r2SCAN+rVV10 gives amorphous 27.9In2O3–52.9ZnO–19.1Ga2O3 (mol%) (remark: a learned potential made the glass) a harmonic lattice specific heat C_V at 100 K of 0.196 J g⁻¹ K⁻¹, a harmonic lattice specific heat C_V at 150 K of 0.281 J g⁻¹ K⁻¹, a harmonic lattice specific heat C_V at 200 K of 0.346 J g⁻¹ K⁻¹, a harmonic lattice specific heat C_V at 250 K of 0.393 J g⁻¹ K⁻¹, a harmonic lattice specific heat C_V at 300 K of 0.427 J g⁻¹ K⁻¹ and a harmonic lattice specific heat C_V at 400 K of 0.470 J g⁻¹ K⁻¹.
r2SCAN gives amorphous Ni57Fe33B10 (remark: a learned potential made the glass) a harmonic lattice specific heat C_V at 100 K of 0.238 J g⁻¹ K⁻¹, a harmonic lattice specific heat C_V at 150 K of 0.327 J g⁻¹ K⁻¹, a harmonic lattice specific heat C_V at 200 K of 0.377 J g⁻¹ K⁻¹, a harmonic lattice specific heat C_V at 250 K of 0.405 J g⁻¹ K⁻¹, a harmonic lattice specific heat C_V at 300 K of 0.423 J g⁻¹ K⁻¹ and a harmonic lattice specific heat C_V at 400 K of 0.442 J g⁻¹ K⁻¹.
r2SCAN gives Co50Fe21Ti17Nb12 metallic glass (remark: a learned potential made the glass; some cells are partly ordered) a harmonic lattice specific heat C_V at 100 K of 0.238 J g⁻¹ K⁻¹, a harmonic lattice specific heat C_V at 150 K of 0.315 J g⁻¹ K⁻¹, a harmonic lattice specific heat C_V at 200 K of 0.352 J g⁻¹ K⁻¹, a harmonic lattice specific heat C_V at 250 K of 0.372 J g⁻¹ K⁻¹, a harmonic lattice specific heat C_V at 300 K of 0.384 J g⁻¹ K⁻¹ and a harmonic lattice specific heat C_V at 400 K of 0.396 J g⁻¹ K⁻¹.
r2SCAN gives Co59Fe31B10 metallic glass (remark: a learned potential made the glass) a harmonic lattice specific heat C_V at 100 K of 0.231 J g⁻¹ K⁻¹, a harmonic lattice specific heat C_V at 150 K of 0.320 J g⁻¹ K⁻¹, a harmonic lattice specific heat C_V at 200 K of 0.370 J g⁻¹ K⁻¹, a harmonic lattice specific heat C_V at 250 K of 0.399 J g⁻¹ K⁻¹, a harmonic lattice specific heat C_V at 300 K of 0.418 J g⁻¹ K⁻¹ and a harmonic lattice specific heat C_V at 400 K of 0.439 J g⁻¹ K⁻¹.
r2SCAN predicts that Co88Zr12 metallic glass (remark: a learned potential made the glass) has a harmonic lattice specific heat C_V at 500 K of 0.387 J g⁻¹ K⁻¹ and a harmonic lattice specific heat C_V at 600 K of 0.390 J g⁻¹ K⁻¹.
r2SCAN+rVV10 gives a-Sb17Ge5Se58Te20 (remark: a learned potential made the glass) a harmonic lattice specific heat C_V at 500 K of 0.257 J g⁻¹ K⁻¹ and a harmonic lattice specific heat C_V at 600 K of 0.258 J g⁻¹ K⁻¹.
r2SCAN+rVV10 gives amorphous 81SnO2–19In2O3 (mol%) (remark: a learned potential made the glass) a harmonic lattice specific heat C_V at 500 K of 0.432 J g⁻¹ K⁻¹ and a harmonic lattice specific heat C_V at 600 K of 0.446 J g⁻¹ K⁻¹.
r2SCAN+rVV10 predicts that a-As37Ge31S32 (remark: a learned potential made the glass) has a harmonic lattice specific heat C_V at 100 K of 0.243 J g⁻¹ K⁻¹, a harmonic lattice specific heat C_V at 150 K of 0.309 J g⁻¹ K⁻¹, a harmonic lattice specific heat C_V at 200 K of 0.346 J g⁻¹ K⁻¹, a harmonic lattice specific heat C_V at 250 K of 0.367 J g⁻¹ K⁻¹, a harmonic lattice specific heat C_V at 300 K of 0.379 J g⁻¹ K⁻¹ and a harmonic lattice specific heat C_V at 400 K of 0.393 J g⁻¹ K⁻¹.
r2SCAN+rVV10 gives amorphous Si67Al33 oxynitride with 39% N (remark: a learned potential made the glass) a harmonic lattice specific heat C_V at 500 K of 0.978 J g⁻¹ K⁻¹ and a harmonic lattice specific heat C_V at 600 K of 1.04 J g⁻¹ K⁻¹.
r2SCAN+rVV10 predicts that amorphous 68.8HfO2–20.1ZrO2–5.8Y2O3–5.3TiO2 (mol%) (remark: a learned potential made the glass) has a harmonic lattice specific heat C_V at 500 K of 0.372 J g⁻¹ K⁻¹ and a harmonic lattice specific heat C_V at 600 K of 0.384 J g⁻¹ K⁻¹.
r2SCAN+rVV10 predicts that a-Si0.66Zr0.22Ba0.12O0.481N0.933 (remark: a learned potential made the glass) has a harmonic lattice specific heat C_V at 100 K of 0.177 J g⁻¹ K⁻¹, a harmonic lattice specific heat C_V at 150 K of 0.278 J g⁻¹ K⁻¹, a harmonic lattice specific heat C_V at 200 K of 0.367 J g⁻¹ K⁻¹, a harmonic lattice specific heat C_V at 250 K of 0.441 J g⁻¹ K⁻¹, a harmonic lattice specific heat C_V at 300 K of 0.501 J g⁻¹ K⁻¹ and a harmonic lattice specific heat C_V at 400 K of 0.590 J g⁻¹ K⁻¹.
r2SCAN+rVV10 predicts that a-Hf0.39Zr0.27La0.26Al0.08O0.877N0.635 (remark: a learned potential made the glass) has a harmonic lattice specific heat C_V at 100 K of 0.138 J g⁻¹ K⁻¹, a harmonic lattice specific heat C_V at 150 K of 0.201 J g⁻¹ K⁻¹, a harmonic lattice specific heat C_V at 200 K of 0.250 J g⁻¹ K⁻¹, a harmonic lattice specific heat C_V at 250 K of 0.285 J g⁻¹ K⁻¹, a harmonic lattice specific heat C_V at 300 K of 0.311 J g⁻¹ K⁻¹ and a harmonic lattice specific heat C_V at 400 K of 0.344 J g⁻¹ K⁻¹.
r2SCAN+rVV10 gives amorphous 50ZnO–26GeO2–24SiO2 (mol%) (remark: a learned potential made the glass) a harmonic lattice specific heat C_V at 500 K of 0.652 J g⁻¹ K⁻¹ and a harmonic lattice specific heat C_V at 600 K of 0.680 J g⁻¹ K⁻¹.
r2SCAN+rVV10 predicts that amorphous Sn79Al21 oxide (remark: a learned potential made the glass) has a harmonic lattice specific heat C_V at 500 K of 0.490 J g⁻¹ K⁻¹ and a harmonic lattice specific heat C_V at 600 K of 0.508 J g⁻¹ K⁻¹.
r2SCAN+rVV10 gives amorphous 83Nb2O5–17Ta2O5 (mol%) (remark: a learned potential made the glass) a harmonic lattice specific heat C_V at 500 K of 0.519 J g⁻¹ K⁻¹ and a harmonic lattice specific heat C_V at 600 K of 0.538 J g⁻¹ K⁻¹.
r2SCAN+rVV10 gives amorphous 80.2ZnO–19.8In2O3 (mol%) (remark: a learned potential made the glass) a harmonic lattice specific heat C_V at 100 K of 0.207 J g⁻¹ K⁻¹, a harmonic lattice specific heat C_V at 150 K of 0.293 J g⁻¹ K⁻¹, a harmonic lattice specific heat C_V at 200 K of 0.357 J g⁻¹ K⁻¹, a harmonic lattice specific heat C_V at 250 K of 0.403 J g⁻¹ K⁻¹, a harmonic lattice specific heat C_V at 300 K of 0.435 J g⁻¹ K⁻¹ and a harmonic lattice specific heat C_V at 400 K of 0.473 J g⁻¹ K⁻¹.